Calculated properties

| compound | space group | case | method | remark | energy relative to the unstrained cell [meV/atom] |
|---|---|---|---|---|---|
| Hf2NbN3 | No. 164 | uniaxially strained by +3% along [0001] | PBE | doubtful | 9.759 |